First-principles data

nickel (Ni), diffusion of Ni-site Co via Ni vacancies, path: the lowest for long-range travel / GGA-PBEsol (remark: a rival form or path lies close; the same calculation in RPBE missed its lab check) / lowest principal component of the activation elastic dipole tensor, transition state minus the orientation average of the ground state (positive if the crystal expands) -0.5 eV / intermediate principal value of the saddle-point elastic dipole tensor relative to the orientation-averaged ground state (positive = expansive) -0.3 eV / ΔP$_{max}$, largest principal elastic dipole of the transition state after subtracting the orientation-averaged ground-state dipole (positive for dilatation of the crystal) 8.2 eV
gallium arsenide (GaAs), Sb hopping between interstitial positions, path: the lowest for long-range travel, charge +1 / HSE (remark: a rival form or path lies close; the same calculation in r2SCAN missed its lab check) / lowest principal component of the activation elastic dipole tensor, transition state minus the orientation average of the ground state (positive if the crystal expands) -7.1 eV / intermediate principal value of the saddle-point elastic dipole tensor relative to the orientation-averaged ground state (positive = expansive) -1.2 eV / ΔP$_{max}$, largest principal elastic dipole of the transition state after subtracting the orientation-averaged ground-state dipole (positive for dilatation of the crystal) 3.7 eV
wurtzite beryllium oxide in P6$_3$mc, W hopping between interstitial positions, path: the lowest for long-range travel within one plane, charge +2 / r²SCAN (remark: a rival form or path lies close; the supercell may bias an open shell's anisotropy; not checked against measurements) / lowest principal component of the activation elastic dipole tensor, transition state minus the orientation average of the ground state (positive if the crystal expands) -6.9 eV / intermediate principal value of the saddle-point elastic dipole tensor relative to the orientation-averaged ground state (positive = expansive) 1.4 eV / ΔP$_{max}$, largest principal elastic dipole of the transition state after subtracting the orientation-averaged ground-state dipole (positive for dilatation of the crystal) 17.0 eV
zinc oxide (ZnO), diffusion of Zn-site Sc via Zn vacancies, path: the lowest for long-range travel within one plane, charge -1 / GGA-PBEsol (remark: a rival form or path lies close; not checked against measurements) / lowest principal component of the activation elastic dipole tensor, transition state minus the orientation average of the ground state (positive if the crystal expands) -1.6 eV / intermediate principal value of the saddle-point elastic dipole tensor relative to the orientation-averaged ground state (positive = expansive) 1.2 eV / ΔP$_{max}$, largest principal elastic dipole of the transition state after subtracting the orientation-averaged ground-state dipole (positive for dilatation of the crystal) 5.7 eV
niobium (Nb), diffusion of Nb-site Pd via Nb vacancies, path: the lowest for long-range travel / RPBE (remark: an unconfirmed saddle; the same calculation in PBEsol missed its lab check) / lowest principal component of the activation elastic dipole tensor, transition state minus the orientation average of the ground state (positive if the crystal expands) -3.8 eV / intermediate principal value of the saddle-point elastic dipole tensor relative to the orientation-averaged ground state (positive = expansive) 4.0 eV / ΔP$_{max}$, largest principal elastic dipole of the transition state after subtracting the orientation-averaged ground-state dipole (positive for dilatation of the crystal) 4.0 eV
hafnon (hafnium silicate), K hopping between interstitial positions, path: the lowest for long-range travel along one line, charge +1 / HSE (remark: not checked against measurements) / lowest principal component of the activation elastic dipole tensor, transition state minus the orientation average of the ground state (positive if the crystal expands) -2.2 eV / intermediate principal value of the saddle-point elastic dipole tensor relative to the orientation-averaged ground state (positive = expansive) 0.9 eV / ΔP$_{max}$, largest principal elastic dipole of the transition state after subtracting the orientation-averaged ground-state dipole (positive for dilatation of the crystal) 3.8 eV
fluorite calcium fluoride, Ge hopping between interstitial positions, path: the lowest for long-range travel, charge +2 / r²SCAN (remark: depends on the cell's size; not checked against measurements) / lowest principal component of the activation elastic dipole tensor, transition state minus the orientation average of the ground state (positive if the crystal expands) 2.2 eV / intermediate principal value of the saddle-point elastic dipole tensor relative to the orientation-averaged ground state (positive = expansive) 11.9 eV / ΔP$_{max}$, largest principal elastic dipole of the transition state after subtracting the orientation-averaged ground-state dipole (positive for dilatation of the crystal) 14.3 eV
aluminum arsenide (AlAs), diffusion of Al-site La via Al vacancies, path: the lowest for long-range travel, charge -3 / DD-r²SCAN (remark: not checked against measurements) / lowest principal component of the activation elastic dipole tensor, transition state minus the orientation average of the ground state (positive if the crystal expands) -12.7 eV / intermediate principal value of the saddle-point elastic dipole tensor relative to the orientation-averaged ground state (positive = expansive) 1.5 eV / ΔP$_{max}$, largest principal elastic dipole of the transition state after subtracting the orientation-averaged ground-state dipole (positive for dilatation of the crystal) 3.0 eV